Simulation summary

We ran DD-r2SCAN on a P-on-Ga antisite defect in cubic gallium phosphide (spin state with total moment 0 μB for defect charge +2 and 1 μB for defect charge +1) and found that its configuration coordinate displacement ΔQ for the +2/+1 transition is 2.85 amu^½ Å and its ΔR_max between charge states +2 and +1 is 0.27 Å.
We ran HSE06 hybrid DFT on a pair made of a S-for-O substitution and a Sn-for-Si substitution in quartz (silica) (space group P3_221, #154) (N↑ − N↓ equivalent to 1 μB at q = +3 and 0 μB at q = +2, higher-lying local minimum at q = +3) (remark: it has rearranged away from the named sites; one charge is never the lowest (negative U); an unsure charge correction) and found that its configuration coordinate displacement ΔQ for the +3/+2 transition is 3.96 amu^½ Å and its ΔR_max between charge states +3 and +2 is 0.33 Å.
When a pair made of a C-for-O substitution and a vacancy on the O sublattice in alpha-alumina (space group R-3c, #167) (N↑ − N↓ equivalent to 1 μB at q = -1 and 0 μB at q = -2, higher-lying local minimum at q = -1) is calculated with DD-r2SCAN, the configuration coordinate displacement ΔQ for the -1/-2 transition is 1.69 amu^½ Å and the ΔR_max between charge states -1 and -2 is 0.18 Å.
We ran HISS on a Mg-for-In substitution in bixbyite indium oxide (space group Ia-3, #206) (In site type: 6 × O at mean 2.19 Å, spin polarization 1 μB at q = 0 and 0 μB at q = -1, metastable minimum used for q = -1) (remark: the same atoms are lower as another defect) and found that its configuration coordinate displacement ΔQ for the 0/-1 transition is 3.23 amu^½ Å and its ΔR_max between charge states 0 and -1 is 0.31 Å.
We ran HSE06 hybrid DFT on a vacancy of O next to a vacancy of O in monoclinic HfO2 (space group P21/c) (on the O site with 4 Hf neighbours at a mean 2.20 Å and the O site with 3 Hf neighbours at a mean 2.08 Å, net spin 0 μB at charge +2 and 1 μB at charge +1, in a metastable form at charge +2) (remark: the pair isn't bound at some charges) and found that its configuration coordinate displacement ΔQ for the +2/+1 transition is 2.98 amu^½ Å and its ΔR_max between charge states +2 and +1 is 0.12 Å.
When the Si–vacancy pair in diamond-cubic germanium (spin state with total moment 1 μB for defect charge -1 and 2 μB for defect charge -2) is calculated with HISS (remark: the spin is unsure; the pair isn't bound at some charges), the configuration coordinate displacement ΔQ for the -1/-2 transition is 4.95 amu^½ Å and the ΔR_max between charge states -1 and -2 is 0.35 Å.
When Ga on Hf's site near the interface of amorphous HfO2 on amorphous In3GaZn2O8 (1.2 Å into the amorphous HfO2 from interface 2, at a site bonded to 6 O) is calculated with HSE06 hybrid DFT (remark: one site in one model; involves a charge at which the stack's own anions bond to each other; this method missed its lab check; includes rebonding), the configuration coordinate displacement ΔQ for the +1/-1 transition is 14.7 amu^½ Å.
We ran r2SCAN meta-GGA on Sn on Si's site next to Zn on Si's site in diamond cubic Si (space group Fd-3m) (net spin 1 μB at charge -1 and 0 μB at charge -2) and found that its configuration coordinate displacement ΔQ for the -1/-2 transition is 1.34 amu^½ Å and its ΔR_max between charge states -1 and -2 is 0.06 Å.
We ran r2SCAN meta-GGA on Sc on Ga's site next to interstitial N in wurtzite GaN (space group P63mc) (net spin 1 μB at charge 0 and 0 μB at charge -1) and found that its configuration coordinate displacement ΔQ for the 0/-1 transition is 3.52 amu^½ Å and its ΔR_max between charge states 0 and -1 is 0.57 Å.
When a vacancy on the S sublattice in zinc-blende ZnS (space group F-43m, #216) (spin state with total moment 0 μB for defect charge 0 and 1 μB for defect charge -1) is calculated with DD-r2SCAN, the configuration coordinate displacement ΔQ for the 0/-1 transition is 5.97 amu^½ Å and the ΔR_max between charge states 0 and -1 is 0.32 Å.
We ran DD-r2SCAN on a pair made of a F-for-O substitution and the H interstitial in HZO (space group Pc, #7) (O position, neighbour shell 1 Hf + 2 Zr averaging 2.11 Å, spin moment 1 μB at q = -1, 0 μB at q = -2) (remark: one charge is never the lowest (negative U)) and found that its configuration coordinate displacement ΔQ for the -1/-2 transition is 7.90 amu^½ Å and its ΔR_max between charge states -1 and -2 is 1.00 Å.
We ran HSE06 hybrid DFT on an O vacancy near the interface of HfO2 on GaN(0001) (4.7 Å into the amorphous HfO2 from interface 2, the N face, (000-1), of GaN against HfO2, at a site bonded to 3 Hf) (remark: one site in one model; one charge is only metastable; the glass itself may hold the carrier; not converged with the cell's size; a lower structure may be missing; this method missed its lab check; includes rebonding) and found that its configuration coordinate displacement ΔQ for the +2/0 transition is 18.4 amu^½ Å.